Calculated properties

1. In3GaAl2P3Sb2As [R3]: DFT (r2SCAN) volume per atom 26.2 Å³ per atom
2. BaCaLaN2 [P2/m]: r²SCAN+D3(BJ) volume per atom 24.8 Å³ per atom
3. BaSrBi4O12 [C2/m]: DFT (r2SCAN) volume per atom 16.8 Å³ per atom
4. BaNiZnGe2 [F222]: DFT (LDA) volume per atom 19.1 Å³ per atom